ωB97X-D3(BJ) gives the transition state of the gas-phase ligand exchange Ru(Me-amd)2(CO)2 + Al(CH3)3 → Ru(Me-amd)(CH3)(CO)2 + Al(Me-amd)(CH3)2 (singlet path, step 1 of 2; Me-amd: N,N'-dimethylacetamidinate) a Ru-N distance (bond that the reaction breaks) of 2.11 Å, a Ru-N Mayer bond order (bond that the reaction breaks) of 0.53, a Al-C distance (bond that the reaction breaks) of 2.01 Å, a Al-C Mayer bond order (bond that the reaction breaks) of 0.95, a Ru-C distance (bond that the reaction forms) of 3.01 Å and a Ru-C Mayer bond order (bond that the reaction forms) of 0.10.